Simulation summary

r²SCAN run on BaSiTe3 (P-1, No. 2), (001) surface, thickness t = 7.9 Å finished: calculated bandgap energy = 1.5 eV
HISS run on Zn2Cd3SeTe4 (Imm2, No. 44), (010) surface, thickness t = 6.6 Å finished: CBM depth below vacuum = 3.6 eV
HSE06 run on beta-TiAl2O5, substitutional Mo on the Ti site (MoTi), 1 of 6 replaced (remark: doubtful: it includes the strain energy of another functional's geometry) finished: energy of substitution = 4.6 eV
LAK run on CoTa2 (I4/mcm, No. 140) finished: density of states N(E) averaged over approximately EF ± 0.4 eV = 0.856 states/eV per atom
PBEsol run on FeCrV6 (P4/mmm, No. 123) finished: reflectance R at λ = 589 nm = 63.96 %, index of refraction n for 589 nm light = 3.530, extinction coefficient k at 589 nm = 4.319, index of refraction n for 193 nm light = 0.697, extinction coefficient k at 193 nm = 2.359
r²SCAN run on ScPtGe (Pnma), neutral Pt-on-Ge antisite, 24-atom cell, from the pure elements finished: formation enthalpy = 0.5 eV
LDA run on PdAsS (P213, No. 198), (001) surface, thickness t = 11.8 Å (remark: doubtful: it includes the strain energy of another functional's geometry) finished: γ_surf = 0.7 J/m2
r²SCAN run on PdSr2Ba6 (Fm-3m, No. 225), (111) surface, thickness t = 14.4 Å finished: γ_surf = 0.3 J/m2
MACE-MPA-0 (machine-learned potential) run on Sn6Au3NiPd2 (C2/m, No. 12) finished: atomic volume = 22 A^3/atom
PBEsol run on AgCu3Th4As4O4 (I-42m, No. 121) finished: E_f = -2.0 eV per atom
r²SCAN run on BaNCOI (Pnma, No. 62) finished: calculated minimum direct band gap = 5.103 eV
rev-vdW-DF2+U+SOC run on Ta2VO6 (C2/m), (010) surface, 3.7 Å film (remark: doubtful: it includes the strain energy of another functional's geometry) finished: γ_surf = 1.1 J/m2
HSE06 run on Zr4Mg3 (I4/mmm, No. 139), (101) surface, thickness t = 9.1 Å finished: calculated bandgap energy = 0.0 eV
PET-OMat-S (machine-learned potential) run on AgZr4 (I4/mmm, No. 139), (101) surface, thickness t = 9.4 Å finished: γ_surf = 1.6 J/m2
HSE03 run on CrTiHfN3 (P3m1), (11-20) surface, 4.6 Å film (remark: not the ground state) finished: calculated bandgap energy = 0.0 eV
PBEsol+DMFT run on CrRbI3 (C2/m, No. 12), (100) surface, thickness t = 6.8 Å finished: highest long-lived on-site d-electron moment in the paramagnetic (PM) phase = 4.040 μB, maximum short-time (τ = 0) d-shell moment = 4.098 μB
PBEsol run on Hg3SnS4 (I-42m, No. 121) finished: calculated minimum direct band gap = 1.188 eV
SCAN run on AuNaO2 (P21/m, No. 11), neutral vacancy on the Au sublattice (VAu), 32 atoms per supercell finished: calculated max. energy gap near EF = 1.392 eV, calculated energy gap between occupied and unoccupied states = 0.000 eV
HSE12 run on ordered InP0.5As0.5 (Cm, No. 8), (010) surface, thickness t = 4.2 Å finished: CBM depth below vacuum = 3.3 eV
r2SCAN+rVV10 run on CuY2S2Te2O14 (P-1, No. 2) finished: maximum local spin moment = 0.700 μB
PBEsol run on Al4RhY2Ge2 (I4/mmm, No. 139), (100) surface, thickness t = 4.2 Å finished: density of states N(E) averaged over approximately EF ± 0.2 eV = 0.448 states/eV per atom
BLYP run on NbPd2 (Immm), (010) surface, 5.9 Å film finished: density of states N(E) averaged over approximately EF ± 0.2 eV = 1.341 states/eV per atom
rMS-RPBEl run on SnNiIn (F-43m, No. 216), neutral Sn on the In site (SnIn), 24 atoms per supercell finished: density of states N(E) averaged over approximately EF ± 0.4 eV = 0.374 states/eV per atom
EAM (force field) run on AlCo2Mo (P4/mmm, No. 123) (remark: doubtful: it relaxed to a cell whose proportions differ from the given one's by over 8%) finished: atomic volume = 14 A^3/atom